| Formula | Space group | System | Functional | Result |
|---|---|---|---|---|
| full-Heusler AlAu2Sc | - | compare: mixture | DFT-LDA | LDA equilibrium volume 16.76 Å³ per atom; LDA formation energy -0.773 eV atom⁻¹ |
| Ba-Pd-Au compound Ba2Pd5Au12 | R-3m, no. 166 | compare: mixture | DFT-LDA | LDA equilibrium volume 18.36 Å³ per atom; LDA formation energy -0.333 eV atom⁻¹ |
| L21 AlZrPd2 | - | compare: structure | DFT-LDA | LDA equilibrium volume 15.87 Å³ per atom; LDA formation energy -0.835 eV atom⁻¹ |
| Zr15N16 | P-1 | compare: elements | DFT-LDA | LDA equilibrium volume 11.86 Å³ per atom; LDA formation energy -2.090 eV atom⁻¹ |
| Li-Sr-Zn compound LiSr2Zn | Amm2, no. 38 | compare: mixture | DFT-LDA | LDA equilibrium volume 30.99 Å³ per atom; LDA formation energy -0.061 eV atom⁻¹ |
| Sc-Mg-In compound Sc5MgIn3 | P63/mcm, no. 193 | compare: elements | DFT-LDA | LDA equilibrium volume 21.20 Å³ per atom; LDA formation energy -0.450 eV atom⁻¹; maximum local magnetic moment (LDA) 0.00 μ_B |
| BaPd2P4 | I4/mmm | compare: mixture | DFT-LDA | LDA equilibrium volume 19.00 Å³ per atom; LDA formation energy -0.761 eV atom⁻¹ |
| Sc2ZnN (scandium zinc nitride) | Cmcm, no. 63 | compare: mixture | DFT-LDA | LDA equilibrium volume 14.19 Å³ per atom; LDA formation energy -1.336 eV atom⁻¹ |